Simulation summary

Rh substituting for Ta in amorphous Ni50Ta50, averaged over sites by r2SCAN (remark: a learned potential made the glass) => Bader charge of Rh -1.06 e, atomic volume of Rh from Bader analysis 17.8 Å³, local magnetic moment of Rh 0.0 μB, NN distance around Rh 2.50 Å
V_O in amorphous In-Ga-O (In:Ga = 1:2 at. ratio) by r2SCAN (remark: a learned potential made the glass; probably too shallow; leaves out levels buried in the valence band; some of its traps are shallow in r2SCAN, and may ionise in a larger cell) => standard deviation over sites of the occupied Kohn-Sham defect level, charge 0 0.38 eV
w-aluminium nitride, point defect Fe_Al, lowest-energy configuration for each charge state by r2SCAN (remark: not checked against measurements) => (0/-1) level relative to the valence band maximum 3.10 eV, pressure derivative of the (0/-1) level position above the valence-band maximum 12 meV/GPa, pressure derivative of the (0/-1) level depth below the conduction-band minimum 30 meV/GPa [lab value: AlN (P63mc): defect level above the valence band 3 eV (polycrystal, for Fe, acceptor, (-/0) transition, Al site, PL excitation spectroscopy)]
gas-phase reaction SiMe3(OCH2CF3) → SiMe3 + OCH2CF3 by PBE0-D3(BJ) (remark: not checked against measurements) => BDE_298 470.5 kJ/mol, entropy of reaction at 298 K and 1 bar 188 J/(mol K)
a-HfO2 (6.7 OH/nm²), surface O atom (bonded to H and 3 Hf; 2.5 Å below the adsorbate-free surface's top heavy atom) beside reacted HCOOH (split into CHO2 (on Hf) and H (on O)), adsorbate coverage of 0.84 per nm² by r2SCAN+rVV10 (remark: one small patch, and a learned potential made the glass; other products may be lower) => bond distance R(O–H) 0.97 Å, length of the shortest oxygen–hafnium bond 2.24 Å, length of the longest oxygen–hafnium bond 2.40 Å
InAs (F-43m) with C replacing 1.56% of the As atoms (2.8×10²⁰ cm⁻³), neutral dopant repeated periodically, cell clamped at the dopant-free r2SCAN+rVV10 lattice, SO coupling ignored by r2SCAN (remark: the same calculation in HSE06 missed its lab check) => calculated change in E_g with doping (host-like valence edge to host-like conduction edge) -0.043 eV
gaseous BH(NEtMe), name: (ethylmethylamido)hydridoboron by ωB97M-V//ωB97X-D3(BJ) (remark: the ion is at best metastable) => B 2p contribution to the orbital occupied by the extra electron at the optimized anion geometry 64 %, B 2s contribution to the orbital occupied by the extra electron at the optimized anion geometry 22 %, weight of the relaxed anion's excess-electron orbital outside the span of the occupied free-atom shells 6 %, √⟨r²⟩ of the excess-electron orbital at the anion's equilibrium structure 1.9 Å
the reaction Al(N(CH3)2)(Me-amd)* → Al(Me-amd)* + N(CH3)2* on Al-terminated RuAl(100), Me-amd: N,N'-dimethylacetamidinate by harmonic transition-state theory on rev-vdW-DF2 (remark: this method missed its lab check on barriers) => log10 of the forward rate constant in s⁻¹ at 200 °C 4.5, log10 of the forward rate constant in s⁻¹ at 300 °C 6.2, log10 of the forward rate constant in s⁻¹ at 400 °C 7.4, log₁₀(k_−1/s⁻¹), reverse step, per site with θ = 1 for each reacting adsorbate, T = 300 °C 9.2
reaction Mo(EtCp)2* + H* → Mo(EtCp)* + EtCpH* on Mo(110), EtCpH: 1-ethylcyclopentadiene by optB88-vdW//rev-vdW-DF2 (remark: the same calculation in rev-vdW-DF2 missed its lab check; the saddle is only one stage's, and another may be higher; DFT didn't follow the whole path) => activation energy E_a (reference: reactants adsorbed separately) 1.65 eV
Si0.5Ge0.5(100) with OH and H coadsorbed at the Si and Ge sites, respectively, of every dimer, on alternate sides of the row, O atom (in O2; bonded to O, and to Si of the surface; one of 2 alike) of reacted O2 (inserted into a surface Si-Si bond), adsorbate coverage of 0.82 per nm² by r2SCAN+rVV10 (remark: one random arrangement of the alloy; other products may be lower) => interatomic distance between bonded O atoms 1.49 Å, O–Si bond length to the surface 1.68 Å, Δz above the uppermost heavy atom of the adsorbate-free surface -0.6 Å
gaseous ScCl, name: scandium monochloride by PBE0-D3(BJ)//ωB97X-D3(BJ) (remark: not checked against measurements; a ground state's spin is unsure) => adiabatic IP 6.42 eV, vertical EA 1.04 eV, AEA 1.14 eV
the aqueous equilibrium [Mn(NH3)(H2O)5]²⁺ + NH3 ⇌ [Mn(NH3)2(H2O)4]²⁺ + H2O by ωB97M-V/SMD//B3LYP-D4 with 12 explicit outer waters (remark: this method missed its lab check; the method's mean absolute error on like measurements is 1.8 log units) => base-10 logarithm of the binding constant K at 25 °C 1.6, Δ_rG⦵(25 °C) -9.1 kJ/mol
amorphous SiO2 with 4.1 OH per nm², reaction C4H12NSi* + NH3 → C4H14N2Si + H* at a full inhibitor layer of bis(dimethylamino)dimethylsilane (bound by SiMe2(NMe2)2 + H* → SiC4H12N* + C2H7N; 2.1 per nm²), 1.45 nm² cell by r2SCAN+rVV10 (remark: one patch of a glass that a learned potential made; the slab has a lower form) => r(H–O) for the bond formed, product structure 0.96 Å
gaseous TaCl5(thf)⁻, doublet, anion of: pentachloro(tetrahydrofuran)tantalum by ωB97X-D3(BJ) => largest Cl–Ta–O bond angle 180 deg
vacancy-compensated Mg-doped Pca2₁ HfO2, Mg on 3.12% of cation sites and vacancies on 1.56% of O sites, (111) film, +2% epitaxial strain, one Hf31MgO63 SQS supercell by r2SCAN+rVV10 (remark: not checked against measurements) => a-axis length 5.274 Å, b-axis lattice constant 5.060 Å, unit-cell parameter c 5.083 Å
ZrBr4 adsorbed on Si-terminated ZrSi2(021) (axes c < a < b) by optB88-vdW//rev-vdW-DF2 (remark: the same calculation in rev-vdW-DF2 missed its lab check on binding energies) => harmonic ΔG_ads at 200 °C, 10 Pa -0.32 eV, harmonic ΔG_ads at 300 °C, 10 Pa -0.04 eV, harmonic ΔG_ads at 400 °C, 10 Pa 0.23 eV
TiC [Fm-3m], Ag migration by the vacancy mechanism, on Ti's site, paired with a vacancy of Ti, rich limits set by the pure elements or spontaneous vacancies, ignoring other compounds by optB86b-vdW on r2SCAN geometries (remark: the same calculation in r2SCAN missed its lab check; a lower path may be missing; diffusion in real samples may be far faster) => diffusion activation energy at the equilibrium vacancy concentration under Ti-rich conditions 8.87 eV, diffusion activation energy at the equilibrium vacancy concentration under C-rich conditions 8.01 eV
bare TiN(100), C atom (bonded to 2 H and 2 C; one of 2 alike) of intact adsorbed BuSH, coverage 0.86 per nm² by r2SCAN+rVV10 => bond distance R(C–H) 1.10 Å, interatomic distance between bonded C atoms 1.52 Å, Δz above the uppermost heavy atom of the adsorbate-free surface 3.4 Å
the reaction MoF6(g) + 7 SiH3Cl(g) → MoSi2(s) + 3/2 SiF4(g) + 7/2 SiCl2(g) + 21/2 H2(g) by ωB97M-V with measured sublimation enthalpies and rev-vdW-DF2's formation energy of the solid (remark: this method missed its lab check) => ΔH(298 K) of reaction -5.56 eV
Ru(dmbd)(CO)2* on a-TiO2 (4.1 OH per nm²), formed via Ru(dmbd)(CO)3 → Ru(dmbd)(CO)2* + CO, H2 adsorbed, 1.46 nm² supercell by r2SCAN+rVV10 (remark: one patch of a glass that a learned potential made) => nearest-neighbour distance from the molecule's H to surface Ti 2.68 Å, net QTAIM (Bader) charge of the adsorbed species 0.01 e
ordered Hf0.5Zr0.5O2 [Pc], point defect Sb_Hf, spin-1/2 center of approximate C1 symmetry in the -2 charge state, polar o-phase, Hf and Zr ordered on alternate (001) planes by DD-PBE0 on HSE06 geometries (remark: this charge is never the stable one; a lower, rearranged state exists) => summed spin population Σρ(Hf) 0.04 electrons, summed spin population Σρ(O) 0.32 electrons, summed spin population Σρ(Sb) 0.06 electrons, summed spin population Σρ(Zr) 0.59 electrons
tungsten monocarbide [P-6m2], silicon diffusion by exchange with a vacancy, replacing carbon, with a carbon-site vacancy as its partner by r2SCAN => Q_B(Si, TS) from Bader charge analysis 0.27 e, Si magnetic moment at the saddle point 0.0 μB, transition-state relaxation volume 10.5 Å³, shortest Si–W separation in the transition-state geometry 2.31 Å, shortest Si–C separation in the transition-state geometry 2.87 Å
amorphous indium gallium zinc oxide with an atomic ratio of In:Ga:Zn = 4:1:1, H on metal at an O vacancy holding one H (charge -1; with two electrons trapped on metals) by r2SCAN (remark: such values missed their lab check, which had only other elements; a learned potential made the glass; most sites may ionize in a larger cell; some sites aren't minima in HSE06; some sites include a lasting rearrangement of the glass; most sites are probably less stable than at charge +1) => arithmetic mean of the ²H C_Q magnitudes at 10 sites 0.059 MHz, ²H C_Q magnitude (min. of 10 sites) 0.027 MHz, largest absolute ²H quadrupole coupling constant C_Q among 10 sites 0.095 MHz, 1σ dispersion in the magnitude of C_Q (e²qQ/h) for ²H over 10 sites 0.020 MHz
gaseous YCp2(SH) by PBE0-D3(BJ) => permanent dipole moment 3.38 D, E_HOMO -6.58 eV, calculated HOMO-LUMO energy gap 5.06 eV, zero-point vibrational correction 463.4 kJ/mol, S⦵(298 K) 475 J/(mol K), harmonic IR peak position of the most intense band 798 cm^-1